compound & case & functional & remark & σ of the initial-state Ti 2p core-level shifts over atoms [eV] \\
\hline
amorphous Ta2O5 layer between (001)-oriented TiN electrodes & mean line of the regular Ti atoms inside the electrode in a stack & PBEsol on r2SCAN geometries & one small model of the interface & 0.04 \\